Calculated properties

Within r2SCAN, a neutral Rh interstitial in RhIn5 (I4/mcm, No. 140) (in the indium-rich limit, using a cell of 24 atoms) (remark: doubtful) is found to have a formation energy of 0.66 eV.
Neutral H at an interstitial site in Zn2CdTe3 (Cmc21, No. 36) (36-atom cell, μi = μi(pure element)) was studied in PET-OMat-S (machine-learned potential), where its formation energy equals 1.41 eV.
Within HSE06, a neutral missing Cu atom (site 1 of 2) in AgCu4F8 (C2/m, No. 12) (26-atom cell, μi = μi(pure element)) (remark: doubtful: it includes the strain energy of another functional's geometry) is found to have a formation energy of -1.07 eV.
Within PBEsol, a neutral missing Pd atom in PdTe (R3m, No. 160) (in the tellurium-rich limit, using a cell of 30 atoms) is found to have a formation energy of 0.23 eV.
Neutral antisite As on the Al sublattice in InAlAsSb (Pmn21, No. 31) (32-atom cell, μi = μi(pure element)) was studied in r2SCAN, where its formation energy equals 1.98 eV.
A neutral missing In atom (site 4 of 4) in In4S3Se3 (Cm, No. 8) (30-atom cell, μi = μi(pure element)) was studied in PET-OMat-S (machine-learned potential), where its formation energy equals 3.24 eV.
Within r2SCAN+D3(BJ)-ATM, a neutral Cd interstitial in BaCaCdSb2 (Cmc21, No. 36) (30-atom cell, μi = μi(pure element)) (remark: doubtful: it includes the strain energy of another functional's geometry) is found to have a formation energy of 1.15 eV.
Within vdW-DF2, a neutral Te interstitial in Sn3Te4 (R-3m, No. 166) (in the tin-rich limit, using a cell of 28 atoms) (remark: doubtful) is found to have a formation energy of 0.61 eV.